Calculated properties

a-InGaZnO (In:Ga:Zn = 3:2:1), In atom (bonded to 6 O; 3.05 Å from the defect) at an O vacancy holding one H (charge -1; as H on metal; the missing O was bonded to 2 In and 2 Ga; nearest metals In at 2.0 Å, In at 2.3 Å, Ga at 2.3 Å, Ga at 2.3 Å and In at 2.9 Å) | HSE06 on r²SCAN geometries (remark: such values missed their lab check, which had only other elements; a learned potential made the glass; it may ionize in a larger cell; metals trap two of the electrons, and in HSE06 such forms are almost never as stable as charge +1) | ¹¹⁵In quadrupolar coupling constant C_Q: -322 MHz
a-InGaZnO₄, In atom (bonded to 6 O; 3.35 Å from the defect) at an O vacancy holding one H (charge -1; as H on metal; the missing O was bonded to 2 Ga and 1 Zn; nearest metals Ga at 1.9 Å, Zn at 2.5 Å, Ga at 2.9 Å, Ga at 3.1 Å and In at 3.6 Å) | r²SCAN (remark: such values missed their lab check, which had only other elements; a learned potential made the glass; metals trap two of the electrons, and in HSE06 such forms are almost never as stable as charge +1; includes a lasting rearrangement of the glass) | ¹¹⁵In quadrupolar coupling constant C_Q: 210 MHz | EFG asymmetry parameter η: 0.89
a-InGaZnO (In:Ga:Zn = 4:1:1), In atom (bonded to 5 O at 2.05 to 2.19 Å) (the lower in coupling of 2 such), defect-free, quenched sample 4 | r²SCAN (remark: such values missed their lab check, which had only other elements; a learned potential made the glass) | ¹¹⁵In quadrupolar coupling constant C_Q: -190 MHz | EFG asymmetry parameter η: 0.46
amorphous In-Ga-Zn oxide (In:Ga:Zn = 2:1:1), In atom (bonded to 5 O; 2.15 Å from the defect) at an O vacancy holding one H (charge -1; as H on metal; the missing O was bonded to 1 In, 1 Ga and 1 Zn; nearest metals In at 2.2 Å, In at 2.6 Å, Ga at 3.3 Å, Zn at 3.6 Å and Ga at 3.8 Å) | LAK on r²SCAN geometries (remark: such values missed their lab check, which had only other elements; a learned potential made the glass; it may ionize in a larger cell; metals trap two of the electrons, and in HSE06 such forms are almost never as stable as charge +1; includes a lasting rearrangement of the glass) | ¹¹⁵In quadrupolar coupling constant C_Q: 298 MHz
a-InGaZnO (In:Ga:Zn = 1:1:2), In atom (bonded to 5 O; 3.92 Å from the defect) at interstitial H (charge -1; as a hydroxyl; nearest metals Zn at 2.3 Å, Zn at 2.4 Å, In at 2.5 Å, Zn at 2.8 Å and Zn at 3.1 Å) | HSE06 on r²SCAN geometries (remark: such values missed their lab check, which had only other elements; a learned potential made the glass; metals trap two of the electrons, and in HSE06 such forms are almost never as stable as charge +1; the sign means little, as η is near 1) | ¹¹⁵In quadrupolar coupling constant C_Q: 224 MHz
a-InGaZnO (In:Ga:Zn = 4:2:3), In atom (with a share of the trapped electrons; neighbours O at 2.09, 2.11, 2.16 and 2.30 Å; nearest metal In at 2.80 Å; 2.07 Å from the defect) at an O vacancy holding one H (charge -1; as H on metal; the missing O was bonded to 2 In and 1 Zn; nearest metals In at 1.7 Å, In at 2.1 Å, Zn at 2.1 Å, In at 3.4 Å and In at 3.5 Å) | LAK on r²SCAN geometries (remark: such values missed their lab check, which had only other elements; a learned potential made the glass; metals trap two of the electrons, and in HSE06 such forms are almost never as stable as charge +1) | ¹¹⁵In quadrupolar coupling constant C_Q: -215 MHz | EFG asymmetry parameter η: 0.49
a-In₂O₃, In atom (bonded to 5 O at 2.09 to 2.22 Å), defect-free, quenched sample 2 | r²SCAN with semicore states (remark: such values missed their lab check, which had only other elements; a learned potential made the glass) | ¹¹⁵In quadrupolar coupling constant C_Q: 251 MHz
amorphous In-Ga-Zn oxide (In:Ga:Zn = 3:1:2), In atom (neighbours O at 2.10, 2.20, 2.23, 2.24 and 2.25 Å; H at 1.96 Å; nearest metal Zn at 3.08 Å; 1.96 Å from the defect) at an O vacancy holding one H (charge -1; as H on metal; the missing O was bonded to 3 In; nearest metals In at 1.5 Å, In at 2.2 Å, Ga at 2.5 Å, In at 2.7 Å and In at 3.5 Å) | HSE06 on r²SCAN geometries (remark: such values missed their lab check, which had only other elements; a learned potential made the glass; it may ionize in a larger cell; metals trap two of the electrons, and in HSE06 such forms are almost never as stable as charge +1; includes a lasting rearrangement of the glass) | ¹¹⁵In quadrupolar coupling constant C_Q: -167 MHz | EFG asymmetry parameter η: 0.37
a-InGaZnO (In:Ga:Zn = 3:1:1), In atom (with a share of the trapped electrons; neighbours O at 2.08, 2.16 and 2.18 Å; nearest metal Ga at 2.69 Å; 3.93 Å from the defect) at interstitial H (charge -1; as a hydroxyl; nearest metals In at 2.4 Å, In at 2.5 Å, In at 2.9 Å, Ga at 2.9 Å and Ga at 3.3 Å) | r²SCAN (remark: such values missed their lab check, which had only other elements; a learned potential made the glass; metals trap two of the electrons, and in HSE06 such forms are almost never as stable as charge +1) | ¹¹⁵In quadrupolar coupling constant C_Q: -279 MHz | EFG asymmetry parameter η: 0.77